{"compound": "initially clean Si(100)-p(2×2) buckled-dimer surface with Cl at a coverage of 13.5 × 10¹⁴ cm⁻²", "system": "one impact of a neutral 25 eV Ar atom, normal incidence, impact line 1.76 Å from a Cl atom 2.7 Å below the top and 1.50 Å from a Si atom 7.7 Å below the top, slab at 0 K", "method": "r2SCAN molecular dynamics", "remark": "one trajectory, not a mean", "final KE of the retained atoms (t = 732 fs) [eV]": 4.75, "net potential energy gained by the end of the 732 fs simulation [eV]": 5.97, "energy dissipated by the damping representing the surrounding solid by the end of the 732 fs run [eV]": 13.01}
{"compound": "reaction SbH2(NiPr2)(g) → SbH(NiPr2)(g) + H(g)", "method": "ωB97M-V//ωB97X-D3(BJ)", "remark": "not checked against measurements", "ΔE_diss(0 K) [eV]": 2.60}
{"compound": "hexagonal BN", "system": "N–O defect pair (NB–ON), at the measured lattice, charge 0, spin 1/2, about Cs symmetry, nucleus: N with 1 N at 1.39 Å and 2 B at 1.44 to 1.48 Å, 1.39 Å from the atom with the most spin, mean of 2 alike", "method": "HSE06", "smallest-magnitude principal value of the ¹⁴N hyperfine tensor [MHz]": 4.26, "principal component of A(¹⁴N) with the second-largest magnitude [MHz]": -5.45, "A(¹⁴N) principal value (largest in magnitude) [MHz]": -6.41, "core spin-polarisation contribution to the ¹⁴N Fermi contact term [MHz]": -2.39}
{"compound": "thermal atomic layer deposition of HfSi on Si-terminated HfSi(210) (cell setting b < c < a) using Hf(N(CH3)2)4 followed by SiCl4 and then H2", "system": "doses: 10 Pa for 2 s then 100 Pa for 10 s then 100 Pa for 10 s, with 5 s purges", "method": "a mean-field microkinetic model on r2SCAN+rVV10//rev-vdW-DF2 (worse than guessing on published processes)", "remark": "this model missed its lab check; growth from the precursor alone may be false; the model has no sink for the precursor's carbon, so any that stays limits growth; saturation is unsure, as dense layers rebuild the surface; no growth of HfSi, with solid HfC favoured; that may be false, as this functional puts deposition too far uphill", "net Hf atom uptake per ALD cycle at 200 °C [atoms/nm²]": 0.00, "net Si atom uptake per ALD cycle at 200 °C [atoms/nm²]": 0.00}
{"compound": "monoclinic As2Se3", "space_group": "P21/c, #14", "system": "Pt substituting for As (PtAs), 4e site, 3-fold Se coordination, ⟨d⟩ = 2.42 Å", "method": "r2SCAN+rVV10", "minimum Pt–Se interatomic distance in charge state -3 [Å]": 2.40, "distance of the Pt atom from the lattice site, charge -3 [Å]": 1.22}
{"compound": "Ti_Ga near the a-Al2O3/a-InGaZnO4 interface", "system": "0.5 Å from interface 2 in a-InGaZnO4, coordinated by 5 O", "method": "HSE06", "remark": "one site in one model; one charge is only metastable; the glass itself may hold the carrier; includes rebonding", "optical (vertical) transition level ε_opt(0→+1) with respect to the valence band maximum of amorphous InGaZnO4 [eV]": 2.10, "relaxation energy after the vertical transition from charge 0 to +1 [eV]": 1.40, "ΔQ (+1/0) [amu^½ Å]": 8.7}
{"compound": "Mo3Si", "space_group": "Pm-3n, #223", "system": "B interstitial defect (B_i), most favorable position, B surrounded by 1 Si and 4 Mo atoms", "method": "r2SCAN", "shortest B-Si interatomic distance [Å]": 1.82, "shortest B-Mo interatomic distance [Å]": 1.94, "distance between the B atom and the closest Si site of the perfect lattice [Å]": 1.23}
{"compound": "beta-Ga2O3 (010) (clean surface)", "system": "Cl atom (in CH3AlCl; bonded to Al, and to Ga of the surface) of reacted AlMe2Cl (split into CH3AlCl (on Ga and O) and CH3 (on Ga)), at a coverage of 0.73/nm²", "method": "HSE06 ΔSCF on r2SCAN+rVV10 geometries", "remark": "its lab check passed, but had no case like this; the surface is metastable, as it has a lower form; other products may be lower", "Cl 2p3/2 binding energy (referenced to the vacuum level of the adsorbate-free surface, calibrated to one measured line) [eV]": 205.88}
{"compound": "Nb4N3", "space_group": "I4/mmm, #139", "system": "Ge diffusing by the vacancy mechanism, substitutional on the Nb site, paired with V_Nb", "method": "r2SCAN", "remark": "this method missed its lab check", "activation energy for diffusion with a frozen-in vacancy concentration [eV]": 3.20}
{"compound": "TiSi", "space_group": "Pnma", "system": "Br migration by the interstitial mechanism, at rest Br takes a site of Si and pushes that atom out, in the fastest direction, along [010]", "method": "RPBE + harmonic transition-state theory on rescaled r2SCAN geometries and vibrations", "remark": "not checked against measurements; the lowest interstitial has a host atom off its site, which may take a high barrier to reach; in the undisturbed crystal it would dissolve less, bind to vacancies more strongly and perhaps move faster; the small cell strains the interstitial, raising its energy; the small cell strains the saddle, raising its energy; one saddle of the network is mostly a move of host atoms, with an assumed prefactor; most of the impurity would be trapped at vacancies, so a measured diffusivity would be lower; reaching this path from the most stable site may cost more", "log10 of the diffusion coefficient in m²/s at 100 °C": -25.6, "log10 of the diffusion coefficient in m²/s at 400 °C": -17.4, "log10 of the diffusion coefficient in m²/s at 800 °C": -13.6, "Arrhenius activation energy E_a of diffusion at 400 °C [eV]": 1.37, "log₁₀[D₀/(m² s⁻¹)] at 400 °C": -7.1}
{"compound": "sapphire (Al2O3)", "system": "La–vacancy defect pair (LaAl–VO), total spin moment of 1 μB in the +3 charge state and 0 μB in the +2 charge state", "method": "HISS", "remark": "such values missed their lab check", "PL FWHM (0 K, electron capture, initial charge +3) [eV]": 0.83}
{"compound": "SiH2Cl2 adsorbate on delta-Ni2Si(100) indexed with b < a < c, Ni termination, precovered with Si at 13.4 nm⁻²", "system": "in-plane cell area 1.05 nm²", "method": "RPBE//rev-vdW-DF2", "remark": "the same calculation in rev-vdW-DF2 missed its lab check on clean surfaces; it may split as it lands; it binds differently on the clean surface", "ΔΔE_ads vs. clean surface (positive = weaker binding) [eV]": 1.27}
{"compound": "an NbOI2-type monolayer of NbOCl2", "system": "at -2% strain along the metal-oxygen chain axis with the other axis held, relaxed from a polar start", "method": "LDA", "remark": "not checked against measurements; it has no polar well", "theoretical band gap E_g [eV]": 0.6}
{"compound": "Ti", "space_group": "P63/mmc, #194", "system": "close-packed ledges of alternating A and B character on the (0001) surface plane, not reconstructed, height of one monolayer", "method": "RPBE on rescaled PBEsol geometries", "remark": "not checked against measurements; fitted to a few narrow terraces", "A in the step energy per length β(w) = β_0 + A/w² (w = terrace width) [meV Å]": 369}
{"compound": "amorphous In-Zn-O with In:Zn = 2:1", "system": "Zn atom (bonded to 4 O and 1 H; to 4 O without the defect; 2.03 Å from the defect) at interstitial H (charge -1; as H on metal; nearest metals Zn at 2.0 Å, In at 2.0 Å, Zn at 2.0 Å, Zn at 2.3 Å and Zn at 3.1 Å)", "method": "HSE06 on r2SCAN geometries", "remark": "such values missed their lab check; a learned potential made the glass; it may ionize in a larger cell; usually not the lowest form at this charge", "electric quadrupole interaction constant C_Q(⁶⁷Zn) [MHz]": 27.0}
{"compound": "bixbyite In2O3", "space_group": "Ia-3", "system": "vacancy of In next to a vacancy of O, on the In site with 6 O neighbours at a mean 2.19 Å, net spin 1 μB at charge 0 and 0 μB at charge -1", "method": "DD-r2SCAN + one-dimensional multiphonon theory with HSE06 coupling", "remark": "one charge is never the lowest (negative U); other routes probably dominate; such values missed their lab check badly, and real capture can be far faster", "electron capture cross-section σ_n at 300 K via direct multiphonon emission, defect charge q = 0 before capture [cm²]": 3.2e-17}
{"compound": "CoSi", "space_group": "P213, #198", "system": "S at a vacancy trap on the Si sublattice, S adjacent to 7 Co and 6 Si", "method": "r2SCAN", "shortest S-Co interatomic distance [Å]": 2.23, "shortest S-Si interatomic distance [Å]": 2.78, "d(S–V_Si) with the vacancy at the nearest ideal Si site [Å]": 0.05}
{"compound": "rutile (TiO2)", "system": "Ta substituting for Ti (TaTi), total spin moment of 0 μB in the +1 charge state and 1 μB in the 0 charge state", "method": "HISS", "remark": "depends on the cell's size; such values missed their lab check", "Franck–Condon relaxation energy in charge state +1 after a vertical transition from charge state 0 [eV]": 1.10, "HR factor, q = +1, starting at the q = 0 geometry": 15, "effective phonon energy at charge +1, +1/0 configuration coordinate [meV]": 66, "Franck–Condon relaxation energy in charge state 0 after a vertical transition from charge state +1 [eV]": 0.94, "HR factor, q = 0, starting at the q = +1 geometry": 14, "effective phonon energy at charge 0, +1/0 configuration coordinate [meV]": 62}
{"compound": "monoclinic HfO2(001) hydroxylated to 7.6 bridging OH/nm²", "system": "reaction O-H* + O-Ta(NtBu)(NEt2)2* → (O)2Ta(NtBu)(NEt2)* + HNEt2 (later ligand exchange; following O-H* + Ta(NtBu)(NEt2)3 → O-Ta(NtBu)(NEt2)2* + HNEt2; the grafted Ta is bonded to two O and one OH of the surface), in-plane supercell area of 1.06 nm²", "method": "RPBE//r2SCAN+rVV10", "remark": "r2SCAN+rVV10 missed its lab check on barriers; the path ends above the lowest product, and the step's own rise may be far lower", "effective barrier with desorption included (largest climb from any state to a later one along the reaction path) [eV]": 0.56}
{"compound": "gas-phase formation of Pt(HCOO)F5 and HF from PtF6 and HCOOH by protonolysis", "method": "transition-state theory with Eckart tunneling on ωB97M-V//ωB97X-D3(BJ)", "remark": "this method missed its lab check on rates; overstated, as the saddle lies below the reactants; strong spin-orbit coupling is left out", "log10 k at 100 °C (high-pressure limit, k in cm³ molecule⁻¹ s⁻¹)": -10.2, "log10 k at 200 °C (high-pressure limit, k in cm³ molecule⁻¹ s⁻¹)": -10.6, "log10 k at 300 °C (high-pressure limit, k in cm³ molecule⁻¹ s⁻¹)": -10.8, "log10 k at 400 °C (high-pressure limit, k in cm³ molecule⁻¹ s⁻¹)": -11.0}
{"compound": "amorphous In-Zn-O with In:Zn = 5:1", "system": "In atom (bonded to 6 O at 2.13 to 2.33 Å), defect-free, melt-quenched sample 4", "method": "r2SCAN with semicore states", "remark": "such values missed their lab check, which had only other elements; a learned potential made the glass", "¹¹⁵In quadrupolar coupling constant C_Q [MHz]": 151}
{"compound": "the aqueous cleavage of the Si-O bond of SiF3-OSi(OH)3 (a cluster model of SiO2) by water", "system": "1 further explicit water, in pure water, associative path", "method": "ωB97M-V/SMD//B3LYP-D4", "remark": "this method missed its lab check; the vibrations don't confirm a saddle", "Gibbs free energy of TS3 (H transfer) relative to the separated reactants at 25 °C [kJ mol⁻¹]": 49.4}
{"compound": "wurtzite AlN with Zn on 16.7% of the cation sites and Zr on 16.7% of the cation sites", "system": "(0001) film at +2% biaxial strain, one quasi-random Al32Zn8Zr8N48 cell, uniform polarization reversal through the layered hexagonal structure", "method": "PBEsol", "remark": "the same calculation in r2SCAN+rVV10 missed its lab check; real films switch at far lower fields", "intrinsic coercive field from the maximum slope of the switching path, forward [MV/cm]": 17.1, "homogeneous-switching coercive field from the path's steepest slope, backward [MV/cm]": 16.7}
{"compound": "Ta2N", "space_group": "P-31m, #162", "system": "Sb interstitial defect (Sb_i)", "method": "optB86b-vdW on r2SCAN geometries", "remark": "not checked against measurements", "Sb defect formation energy (reference: elemental bulk Sb) [eV]": 8.76}
{"compound": "Au", "space_group": "Fm-3m, #225", "system": "B interstitial migration, highest-energy TS for 3D migration, B neighbors: 4 Au", "method": "r2SCAN", "Bader charge on B [e]": 0.68, "QTAIM atomic basin volume of B [Å³]": 6.1}
{"compound": "ZB InP", "system": "O–Si defect pair (OP–SiIn), charge +2, Cs symmetry, local vibrational mode: the 5th highest of 7 found about its light atoms, in a phonon gap", "method": "r2SCAN", "remark": "its lab check passed, but had no case like this; the defect has a further local mode, which wasn't calculated", "Δω_harm (¹⁶O → ¹⁸O at the defect O) [1/cm]": -2.0, "Δω_harm (²⁸Si→³⁰Si at defect Si) [1/cm]": -0.4}
{"compound": "gas-phase formation of Rh(CH3S)(CO)2 and HCl from RhCl(CO)2 and CH3SH by protonolysis", "method": "ωB97M-V on a saddle from the learned potential OrbMol-v2", "remark": "not checked against measurements; DFT didn't confirm this saddle", "saddle-point electronic energy on the singlet PES relative to the reactant asymptote [kJ mol⁻¹]": -20.1}
{"compound": "Ag(111) (clean)", "system": "gain peak (mostly the symmetric C-H stretch of CH3 bonded to Si) in the infrared difference spectrum (after less before, reacting groups only, field normal to the surface, 20 cm-1 line width) of the step SiMe3(NMe2) → SiMe3* + NMe2*, in-plane cell area of 1.2 nm²", "method": "r2SCAN+rVV10", "remark": "not checked against measurements; the product may have lower forms", "infrared intensity per cell of a single line as high as the gain peak [km/mol]": 61}
{"compound": "In-La co-doped h-BN-like AlN (8.33% In, 8.33% La of cation sites), constrained to be planar", "system": "no applied stress, one SQS realization with cell contents Al40In4La4N48", "method": "PBEsol", "remark": "not checked against measurements", "ΔE relative to wurtzite [meV per formula unit]": 266.4}
{"compound": "gas-phase TS for protolytic formation of W(NH2NH)(CH3)5 from W(CH3)6 and N2H4 with release of CH4", "system": "reaction path with 2S+1 = 1", "method": "ωB97X-D3(BJ)", "absolute frequency of the imaginary mode [1/cm]": 1216, "length of the additional W-H bond between the two reactants [Å]": 2.00, "MBO(W–H) for the additional bond between reactants 1 and 2": 0.18, "Σq_Hirshfeld (atoms of reactant 1) [e]": -0.28}
{"compound": "Mg-Si co-doped h-BN-like Al0.67Sc0.33N (2.08% Mg, 2.08% Si of cation sites), constrained to be planar", "system": "no applied stress, one SQS realization with cell contents Al30Sc16SiMgN48", "method": "LDA", "remark": "not checked against measurements", "unit-cell parameter a [Å]": 3.412, "c lattice parameter [Å]": 4.222}
{"compound": "reaction CH3CH(CH3)OH* → CH3CH(CH3)O* + H* on Mo(110) with 1.1 toluene per nm² preadsorbed", "system": "in-plane cell area 1.75 nm²", "method": "rev-vdW-DF2", "remark": "this method missed its lab check on clean surfaces' barriers; any barrier to entering the layer is left out", "saddle-point energy with respect to the gaseous reactant [eV]": -0.67}